First-principles data

tetragonal niobium trialuminide (space group I4/mmm, #139), La at the Al position, lowest-energy inequivalent site by r2SCAN → QTAIM atomic charge q(La) 0.50 e, magnetic moment on the La atom 0 μB, Ω<sub>rel</sub> 20.4 Å^3, shortest La-Nb interatomic distance 2.90 Å, shortest La-Al interatomic distance 2.98 Å